HISS gives ZrCd2N2 (P-3m1, #164) a volume of 14.6 Å³ per atom.
PET-OMat-S (machine-learned potential) gives AlTi2C (R-3m, #166) ((11-20) biaxial strain, ε = -0.5%) (remark: without LO-TO splitting) a highest-frequency Γ mode without LO–TO splitting of 658 cm⁻¹.
GGA-PBEsol predicts that Nb2Ni3RhAl6 (I4mm) (at 10 GPa) (remark: without LO-TO splitting) has a highest-frequency Γ mode without LO–TO splitting of 396 cm⁻¹.
GGA-PBEsol gives Zr2HfK3Te6 (Cm, #8) (remark: doubtful: it relaxed to a cell whose proportions differ from the given one's by over 8%) an enthalpy of formation of -0.95 eV/atom.
BLYP gives BaTa2O6 (P-31m) an enthalpy of formation of -3.37 eV/atom.
PBE0-1/3+SOC gives In3PSb2 (Imm2, #44) a calculated VBM–CBM gap of 1.29 eV.
MACE-MPA-0 (machine-learned potential) gives Ga5AlP4Sb2 (Pmm2) (-1.5% biaxial strain in the (001) plane) a volume of 23.1 Å³ per atom.
HSE predicts that Ge5C3 (R3m, #160) has an enthalpy of formation of 0.56 eV/atom.
HSE predicts that Cu3Pt2Sr (P6/mmm, #191) has a volume of 17.2 Å³ per atom.
PET-OMAD-S (machine-learned potential) predicts that Pd4TeSe7 (P3m1) has a bulk modulus K of 71 GPa.
PET-MAD-S 1.6 (machine-learned potential) predicts that B7P2As3Sb2 (R3m) has an enthalpy of formation of -0.01 eV/atom.
GGA-PBEsol gives SnPt2Rh (P4/mmm, #123) (uniaxial [110] strain of +2.4%) a lowest q = 0 optical phonon frequency ν_opt (minus sign if imaginary) of 99.18 cm⁻¹.
GGA-PBEsol predicts that Ga2Cu2ZrY (P-6m2, #187) has a calculated VBM–CBM gap of 0.00 eV.
MS2 predicts that Al3Ru3W2 (P-6m2, #187) (at the lattice parameters of W2Ru3Ir3) has a calculated VBM–CBM gap of 0.00 eV.
SevenNet-l3i5 (machine-learned potential) gives Sr2MnO4 (I4/mmm) (+1.2% biaxial strain in the (100) plane) (remark: not the ground state) a total energy per atom referenced to zero strain of 2.268 meV/atom and a mean in-plane stress (negative in compression) of 2.214 GPa.
r²SCAN gives Ba4PoTe3 (Pm-3m, #221) a volume of 44.7 Å³ per atom.